| Crystal | Case | Method | Remark | Result |
|---|---|---|---|---|
| BAs (space group F-43m) doped with O to 1.1×10²¹ cm⁻³ (3.12% substitution of As) | periodically arranged neutral dopants, cell fixed to the undoped r2SCAN one, site point group mm2, spin-orbit interaction omitted | HSE06 on r²SCAN geometries | not checked against measurements; another form is close in energy, and other methods may prefer it | theoretical mean energy of the lowest majority-spin impurity band in the gap (above the valence band edge) 0.45 eV; theoretical bottom of the lowest majority-spin impurity band in the gap (above the valence band edge) 0.33 eV; theoretical top of the lowest majority-spin impurity band in the gap (above the valence band edge) 0.54 eV; filling of the lowest majority-spin impurity band in the gap 100 %; share on O of the lowest majority-spin impurity band in the gap 5 %; share on O's neighbors of the lowest majority-spin impurity band in the gap 46 % |
| ZnO (space group P63mc) with 1.39% Mn occupancy of the Zn sites (5.9×10²⁰ Mn atoms per cm³) | periodic dopants in charge state q = 0, undoped lattice parameters from r2SCAN, w/o SOC | r2SCAN | not checked against measurements | theoretical mean energy of the lowest majority-spin impurity band in the gap (above the valence band edge) 0.07 eV; theoretical bottom of the lowest majority-spin impurity band in the gap (above the valence band edge) 0.07 eV; theoretical top of the lowest majority-spin impurity band in the gap (above the valence band edge) 0.080 eV; filling of the lowest majority-spin impurity band in the gap 100 %; share on Mn of the lowest majority-spin impurity band in the gap 63 %; share on Mn's neighbors of the lowest majority-spin impurity band in the gap 16 % |